[DD-PBE0 on HSE06 geometries] c-silicon, gold on a lattice site (AuSi), charge 0, spin 1/2, about C1 symmetry, nucleus: Si with 3 Si at 2.33 to 2.38 Å and 1 Au at 2.44 Å, 3.97 Å from the atom with the most spin (remark: not the lowest state that a search found; the ground state is unsure): net unpaired spin inside the atomic Voronoi polyhedron = 0.147 electrons
[DD-PBE0 on HSE06 geometries] monoclinic hafnium oxide, iron interstitial (Fe_i), charge +2, spin 2, about Ci symmetry, nucleus: Fe with 4 O at 1.94 to 1.98 Å and 2 Hf at 2.54 Å, part of the defect and with the most spin: net unpaired spin inside the atomic Voronoi polyhedron = 3.599 electrons
[r2SCAN on HSE06 geometries] 4H-silicon carbide (space group P6_3mc), boron interstitial (B_i), 4H polytype, charge 0, spin 1/2, about Cs symmetry, nucleus: C with 4 Si at 1.88 to 1.91 Å, 2.99 Å from the atom with the most spin (remark: this charge is never the stable one): net unpaired spin inside the atomic Voronoi polyhedron = 0.009 electrons
[HSE06] alpha-quartz silica (space group P3_221), vacancy-lithium pair (v_Si–Li_i), charge -2, spin 1/2, about C1 symmetry, nucleus: Si with 4 O at 1.60 to 1.64 Å, 1.6 Å from the atom with the most spin (remark: HSE06, which gave the structure, may spread the hole too far): net unpaired spin inside the atomic Voronoi polyhedron = 0.003 electrons, s contribution to the site's PAW-sphere spin magnetisation = -0.003 electrons, PAW-sphere p spin population of the atom = -0.003 electrons, d-orbital spin population in the atom's PAW sphere = 0.006 electrons
[HSE06] wurtzite ZnO (space group P63mc), Cu on Zn's site next to a vacancy of Zn, charge -1, spin 1, about Cs symmetry, nucleus: Cu with 4 O at 1.82 to 1.93 Å, part of the defect and with the most spin: net unpaired spin inside the atomic Voronoi polyhedron = 0.982 electrons, s contribution to the site's PAW-sphere spin magnetisation = -0.006 electrons, PAW-sphere p spin population of the atom = 0.012 electrons, d-orbital spin population in the atom's PAW sphere = 0.960 electrons
[DD-PBE0 on HSE06 geometries] beta-silicon nitride, arsenic on the nitrogen site (AsN), charge -1, spin 1/2, on the N site with 3 Si at a mean 1.74 Å, about C1 symmetry, nucleus: Si with 4 N at 1.70 to 1.73 Å, 4.75 Å from the atom with the most spin (remark: this charge is never the stable one): net unpaired spin inside the atomic Voronoi polyhedron = 0.018 electrons
[r2SCAN on HSE06 geometries] cubic carbon (C) (space group Fd-3m), arsenic–vacancy pair (AsC–VC), charge 0, spin 1/2, about C2h symmetry, nucleus: C with 3 C at 1.51 to 1.54 Å and 1 As at 2.01 Å, with the most spin, mean of 4 alike: net unpaired spin inside the atomic Voronoi polyhedron = 0.150 electrons